DFT results

A-type La₂O₃, C_O defect, N↑ − N↓ equivalent to 0 μB at q = +6 and 1 μB at q = +5, higher-lying local minimum at q = +5
functional: DFT-HSE06
remark: it has rearranged away from the named sites; one charge is never the lowest (negative U); an unsure charge correction
total mass-weighted distortion ΔQ (+6/+5): 7.18 amu^½ Å
largest atom displacement on changing charge state, +6/+5: 0.74 Å

HfZrO4 [Pc], N on O's site, on the O site with 2 Hf + 1 Zr neighbours at a mean 2.11 Å, net spin 0 μB at charge +1 and 1 μB at charge 0
functional: DFT-HSE06
remark: one charge is never the lowest (negative U)
total mass-weighted distortion ΔQ (+1/0): 6.13 amu^½ Å
largest atom displacement on changing charge state, +1/0: 0.84 Å

alpha-Al₂O₃ [R-3c, No. 167], Feᵢ defect, overall spin moment 1 μB when the defect charge is -1, 2 μB when it is -2
functional: HISS
remark: one charge is never the lowest (negative U); the spin is unsure
total mass-weighted distortion ΔQ (-1/-2): 6.39 amu^½ Å
largest atom displacement on changing charge state, -1/-2: 0.67 Å

Si vacancy near the interface in a HfO₂/SiO₂/Si(110) stack, 0.6 Å into the Si from interface 4, the lower (110) face of Si against SiO2, at a site bonded to 1 O + 3 Si
functional: DFT-HSE06
remark: one site in one model; one charge is only metastable; the defect moves or rebonds away from this site; includes a wider rearrangement of the stack; not converged with the cell's size; this method missed its lab check; includes rebonding
mass-weighted distortion ΔQ (+1/0): 21.8 amu^½ Å

cubic BAs [F-43m], Bi on B's site, net spin 0 μB at charge +2 and 1 μB at charge +1
functional: DFT-HSE06
total mass-weighted distortion ΔQ (+2/+1): 0.79 amu^½ Å
largest atom displacement on changing charge state, +2/+1: 0.04 Å

V_P near the interface of pseudomorphic In₀.₅Ga₀.₅P on GaAs(001), 3.5 Å into In₀.₅Ga₀.₅P from interface 1, local environment 2 Ga + 2 In
functional: DFT-HSE06
remark: one site in one model; one charge is only metastable; includes a wider rearrangement of the stack; not converged with the cell's size; this method missed its lab check; includes rebonding
mass-weighted distortion ΔQ (-1/-3): 15.3 amu^½ Å

cubic C [Fd-3m, No. 227], Pt_C defect, overall spin moment 1 μB when the defect charge is +1, 0 μB when it is 0
functional: HISS
remark: the spin is unsure
total mass-weighted distortion ΔQ (+1/0): 2.74 amu^½ Å
largest atom displacement on changing charge state, +1/0: 0.17 Å

w-AlN, Mo_Al defect, overall spin moment 0 μB when the defect charge is +3, 1 μB when it is +2
functional: HISS
total mass-weighted distortion ΔQ (+3/+2): 1.17 amu^½ Å
largest atom displacement on changing charge state, +3/+2: 0.08 Å

cubic BN [F-43m, No. 216], Hᵢ defect, overall spin moment 0 μB when the defect charge is +1, 1 μB when it is 0
functional: DFT-r2SCAN
total mass-weighted distortion ΔQ (+1/0): 0.86 amu^½ Å
largest atom displacement on changing charge state, +1/0: 0.46 Å

cassiterite (SnO₂), V_Sn defect, overall spin moment 1 μB when the defect charge is -3, 0 μB when it is -4
functional: DFT-r2SCAN
remark: an unsure charge correction
total mass-weighted distortion ΔQ (-3/-4): 2.70 amu^½ Å
largest atom displacement on changing charge state, -3/-4: 0.22 Å

near-interface Ga vacancy, Al₂O₃ on As-terminated (001) In₀.₅Ga₀.₅As, 2.4 Å into In₀.₅Ga₀.₅As from interface 2, lower As-terminated (001) In₀.₅Ga₀.₅As against Al₂O₃, site bonded to 4 As
functional: DFT-HSE06
remark: one site in one model; one charge is only metastable; the defect moves or rebonds away from this site; not converged with the cell's size; this method missed its lab check; includes rebonding
mass-weighted distortion ΔQ (-1/-3): 32.6 amu^½ Å

monoclinic ZrO₂ [P2₁/c, No. 14], Pt_Zr defect, overall spin moment 2 μB when the defect charge is +2, 1 μB when it is +1
functional: DFT-HSE06
remark: the same atoms are lower as another defect
total mass-weighted distortion ΔQ (+2/+1): 1.74 amu^½ Å
largest atom displacement on changing charge state, +2/+1: 0.14 Å

an O vacancy near the interface of SiO2 on the polar faces of Al0.25Ga0.75N, 2.6 Å into the amorphous SiO2 from interface 1, the metal face, (0001), of Al0.25Ga0.75N against SiO2, at a site bonded to 2 Si
functional: DFT-HSE06
remark: one site in one model; this method missed its lab check; includes rebonding
mass-weighted distortion ΔQ (+2/0): 10.7 amu^½ Å

diamond cubic Si [Fd-3m, No. 227], (Bi_Si + C_Si) complex, overall spin moment 0 μB when the defect charge is +1, 1 μB when it is 0
functional: DFT-HSE06
total mass-weighted distortion ΔQ (+1/0): 1.78 amu^½ Å
largest atom displacement on changing charge state, +1/0: 0.28 Å

alpha-GaN, (Fe_Ga + V_N) complex, overall spin moment 5 μB when the defect charge is +1, 4 μB when it is 0
functional: DFT-r2SCAN
total mass-weighted distortion ΔQ (+1/0): 2.20 amu^½ Å
largest atom displacement on changing charge state, +1/0: 0.21 Å

4H-SiC [P63mc], Be on Si's site next to Mg on Si's site, on the hexagonal site of Si and the hexagonal site of Si, net spin 2 μB at charge 0 and 1 μB at charge -1, in a metastable form at charge -1
functional: DFT-r2SCAN
remark: the spin is unsure
total mass-weighted distortion ΔQ (0/-1): 0.58 amu^½ Å
largest atom displacement on changing charge state, 0/-1: 0.05 Å

zinc-blende GaAs [F-43m], Se on As's site next to a vacancy of As, net spin 1 μB at charge +1 and 0 μB at charge 0
functional: DFT-r2SCAN
remark: one charge is never the lowest (negative U)
total mass-weighted distortion ΔQ (+1/0): 10.53 amu^½ Å
largest atom displacement on changing charge state, +1/0: 0.85 Å

diamond-cubic Ge [Fd-3m], Al on Ge's site next to In on Ge's site, net spin 1 μB at charge -1 and 0 μB at charge -2
functional: DFT-r2SCAN
remark: the pair isn't bound at some charges
total mass-weighted distortion ΔQ (-1/-2): 2.06 amu^½ Å
largest atom displacement on changing charge state, -1/-2: 0.09 Å

alpha-quartz SiO2 [P3221], B on Si's site next to interstitial Cu, net spin 1 μB at charge +1 and 0 μB at charge 0
functional: DFT-r2SCAN
total mass-weighted distortion ΔQ (+1/0): 4.17 amu^½ Å
largest atom displacement on changing charge state, +1/0: 0.37 Å

beta-Si₃N₄, (O_N + Oᵢ) complex, N site with Si coordination number 3 and average bond distance 1.74 Å, supercell moment 1 μB for charge -2, 0 μB for charge -3
functional: DFT-HSE06
remark: one charge is never the lowest (negative U)
total mass-weighted distortion ΔQ (-2/-3): 5.40 amu^½ Å
largest atom displacement on changing charge state, -2/-3: 1.00 Å

near-interface O interstitial at Al₂O₃ on Al₀.₂₅Ga₀.₇₅N(0001), 0.9 Å into the amorphous Al2O3 from interface 1, the Ga face, (0001), of Al0.25Ga0.75N against Al2O3, bonded to 3 Al at charge +1, bonded to 3 Al at charge -2
functional: DFT-HSE06
remark: one site in one model; a metastable level; the defect moves or rebonds away from this site; this method missed its lab check; includes rebonding
mass-weighted distortion ΔQ (0/-1): 7.1 amu^½ Å

bixbyite Y₂O₃, N_O defect, overall spin moment 0 μB when the defect charge is +1, 1 μB when it is 0
functional: DFT-r2SCAN
remark: one charge is never the lowest (negative U); the spin is unsure
total mass-weighted distortion ΔQ (+1/0): 5.46 amu^½ Å
largest atom displacement on changing charge state, +1/0: 0.78 Å

cubic In₂O₃, Co_In defect, on In bonded to 6 O at 2.18 Å on average, magnetization 3 μB per cell at charge +1 and 4 μB per cell at charge 0, not the lowest-energy form at charge +1
functional: DFT-r2SCAN
remark: the spin is unsure; a lower electronic state was found
total mass-weighted distortion ΔQ (+1/0): 2.65 amu^½ Å
largest atom displacement on changing charge state, +1/0: 0.28 Å

interstitial H near the interface of amorphous HfO2 on monolayer MoS2, 0.4 Å into the monolayer MoS2 from interface 2, bonded to 1 O at charge +1, bonded to 1 S at charge -1
functional: HSE06+D3(BJ)
remark: one site in one model; one charge is only metastable; this method missed its lab check; includes rebonding
mass-weighted distortion ΔQ (+1/-1): 8.4 amu^½ Å

sinoite (Si₂N₂O), Ni_Si defect, overall spin moment 4 μB when the defect charge is 0, 3 μB when it is -1
functional: DFT-HSE06
remark: the spin is unsure
total mass-weighted distortion ΔQ (0/-1): 1.11 amu^½ Å
largest atom displacement on changing charge state, 0/-1: 0.10 Å

singly coordinated O bonded to one Si near the a-SiO₂/monolayer MoS₂ interface, d_int = 0.5 Å (in a-SiO₂, from interface #1)
functional: HSE06+D3(BJ)
remark: one site in one model; a metastable level; includes a wider rearrangement of the stack; not converged with the cell's size; this method missed its lab check; includes rebonding
mass-weighted distortion ΔQ (0/-1): 3.8 amu^½ Å

V_In near the interface of coherently strained In₀.₅Ga₀.₅As on InP(001), 0.8 Å into InP from interface 1, local environment 2 As + 2 P
functional: DFT-HSE06
remark: one site in one model; one charge is only metastable; the defect moves or rebonds away from this site; not converged with the cell's size; this method missed its lab check; includes rebonding
mass-weighted distortion ΔQ (+1/-2): 18.2 amu^½ Å

zinc-blende GaP [F-43m, No. 216], Hᵢ defect, N↑ − N↓ equivalent to 1 μB at q = 0 and 0 μB at q = -1, higher-lying local minimum at q = -1
functional: DFT-r2SCAN
remark: one charge is never the lowest (negative U)
total mass-weighted distortion ΔQ (0/-1): 2.35 amu^½ Å
largest atom displacement on changing charge state, 0/-1: 0.23 Å

rutile GeO₂, V_O defect, overall spin moment 1 μB when the defect charge is +1, 0 μB when it is 0
functional: HISS
remark: one charge is never the lowest (negative U)
total mass-weighted distortion ΔQ (+1/0): 2.86 amu^½ Å
largest atom displacement on changing charge state, +1/0: 0.24 Å

oxygen interstitial close to the amorphous ZrO₂/amorphous Al₂O₃ interface, 0.9 Å deep in the a-Al₂O₃ layer measured from interface 1, with bonds to 2 Al and 1 Zr when charged +2, and to 3 Al when charged -2
functional: DFT-HSE06
remark: one site in one model; a metastable level; the defect moves or rebonds away from this site; not converged with the cell's size; this method missed its lab check; includes rebonding
mass-weighted distortion ΔQ (+2/+1): 4.2 amu^½ Å

rutile (TiO₂), Co_Ti defect, overall spin moment 3 μB when the defect charge is +2, 2 μB when it is +1
functional: HISS
remark: the same atoms are lower as another defect; one charge is never the lowest (negative U); depends on the cell's size
total mass-weighted distortion ΔQ (+2/+1): 3.09 amu^½ Å
largest atom displacement on changing charge state, +2/+1: 0.24 Å

InGaZnO4 [P2/m], Hf on In's site next to a vacancy of Ga, with its cations ordered, on the In site with 6 O neighbours at a mean 2.19 Å, net spin 0 μB at charge +2 and 1 μB at charge +1, in a metastable form at charge +2 and +1
functional: DFT-r2SCAN
remark: the same atoms are lower as another defect; the spin is unsure; may be a broken-symmetry spin state
total mass-weighted distortion ΔQ (+2/+1): 1.46 amu^½ Å
largest atom displacement on changing charge state, +2/+1: 0.11 Å